{"formula": "gaseous Ru(OH)2", "case": "name: dihydroxoruthenium", "xc": "ωB97M-V//ωB97X-D3(BJ)", "remark": "a ground state's spin is unsure", "energy of the optimised cation relative to the vertically ionised molecule [eV]": -0.56}
{"formula": "gas-phase dissociative ionization e⁻ + GaCl3(NCMe) → GaCl2(NCMe) + Cl⁺ + 2 e⁻", "case": "NCMe: acetonitrile", "xc": "r²SCAN-D4//ωB97X-D3(BJ)", "remark": "not checked against measurements", "reaction threshold energy from thermochemistry at 0 K [eV]": 17.40}
{"formula": "gas-phase addition Mo((CH3)3CN)2(N(CH3)2)2 + NH3 → Mo((CH3)3CNH)((CH3)3CN)(N(CH3)2)2(NH2)", "xc": "PW6B95-D3(BJ)//ωB97X-D3(BJ)", "remark": "not checked against measurements", "H(products) − H(reactants) at 298 K [kJ mol⁻¹]": 27.4}
{"formula": "aqueous complexation reaction [Ga(H2O)6]³⁺ + NO3⁻ = [Ga(NO3)(H2O)5]²⁺ + H2O", "case": "ligand, in any protonation state: nitrate", "xc": "ωB97M-V/SMD//B3LYP-D4 with 12 explicit outer waters plus a DLPNO-CCSD(T) correction found without them", "remark": "the same calculation in ωB97M-V/SMD missed its lab check; the method's mean absolute error on like measurements is 2.3 log units", "log10 of the complex formation constant at 25 °C": 0.7}
{"formula": "amorphous Ta2O5 with 4.7 OH per nm²", "case": "reaction [C4H9O3P]H* + MoCl5 → [C4H9O3P]MoCl4* + HCl at a full inhibitor layer of butylphosphonic acid (bound by BuPO3H2 + OH* → PC4H10O3* + H2O; 4.7 per nm²), 1.27 nm² cell, gas at 10 Pa", "xc": "transition-state theory on optB88-vdW//r²SCAN+rVV10", "remark": "not checked against measurements; an unconfirmed saddle; one patch of a glass that a learned potential made; the slab has a lower form; with estimated vibrations", "log10(r_net / s⁻¹) per site at 250 °C, competing reactions neglected": -15.9, "log10(r_net / s⁻¹) per site at 400 °C, competing reactions neglected": -12.3, "log10(r_net / s⁻¹) per site at 550 °C, competing reactions neglected": -10.0}
{"formula": "CaPd5", "sg": "P6/mmm", "case": "r2SCAN structure", "xc": "r²SCAN + spin-orbit coupling", "⟨vF⟩ [×10⁵ m/s]": 4.70}
{"formula": "Si-N bond scission by aqueous HF in Si(NH2)(OH)2-NH2 (a model cluster for Si3N4)", "case": "3 extra explicit H2O, [etchant] = 1 M, associative pathway", "xc": "ωB97M-V/C-PCM//B3LYP-D4", "remark": "this method missed its lab check; ωB97M-V's Si-N barriers are far below those from measured etch rates", "overall free-energy barrier ΔG‡ (25 °C, largest climb from the reactants or any earlier minimum) [kJ mol⁻¹]": 25.4, "log₁₀(k_TST/s⁻¹) per bond (25 °C, [etchant] = 1 M)": 8.3}
{"formula": "Br_N in free-standing monolayer h-BN", "xc": "r²SCAN+rVV10 + spin-orbit coupling", "remark": "such values missed their lab check", "(+2/+1) defect level above the top of the valence band [eV]": -0.92, "ε(+2/+1) vs. vacuum [eV]": -6.96, "(+1/0) defect level above the top of the valence band [eV]": -0.20, "ε(+1/0) vs. vacuum [eV]": -6.24, "acceptor ionization energy (0/-1) [eV]": 4.71, "ε(0/-1) vs. vacuum [eV]": -1.33}
{"formula": "ZnO (P63mc) with H on 6.25% of the O sites (2.6×10²¹ cm⁻³)", "case": "periodic array of neutral dopants, at the undoped r2SCAN lattice, site symmetry 3m, no spin-orbit coupling", "xc": "r2SCAN", "remark": "not checked against measurements; another form is close in energy, and other methods may prefer it", "free-electron count per dopant": 1}
{"formula": "EtI adsorbed on bare Ru(0001)", "case": "adsorbed as the whole molecule, 0.99 per square nanometre", "xc": "r²SCAN+rVV10", "remark": "at best metastable, as a reacted form is lower in r2SCAN+rVV10", "shortest bond from adsorbate I to surface Ru [Å]": 2.68, "largest-magnitude change in I-C bond length on adsorption (signed) [Å]": 0.092, "largest change in C-C bond length on adsorption [Å]": -0.010, "largest-magnitude change in C-H bond length on adsorption (signed) [Å]": 0.008}
{"formula": "Hf0.5Zr0.5O2, polar orthorhombic phase (Pca21)", "case": "(011) thin film under -3% biaxial strain, one quasirandom Hf16Zr16O64 supercell", "xc": "r²SCAN+rVV10", "mass density ρ [g/cc]": 8.535, "effective polar optical phonon frequency [1/cm]": 323}
{"formula": "amorphous SiO2 on amorphous InGaZnO4 (model 2)", "case": "model's 2 O atoms bonded to two Zn and one Si in the amorphous SiO2 in a stack", "xc": "PBEsol on HSE06 geometries", "remark": "atoms' shifts narrowly missed their lab check; one small model of the interface; includes this model's interface dipole", "average initial-state oxygen 1s core-level binding energy shift with respect to the mean line position within the amorphous InGaZnO4 [eV]": 0.14, "minimum O 1s binding-energy shift in the initial-state approximation, referenced to the mean line inside the amorphous InGaZnO4 layer [eV]": -0.33, "highest initial-state contribution to the oxygen 1s binding-energy shift relative to the mean line inside the a-InGaZnO4 [eV]": 0.60}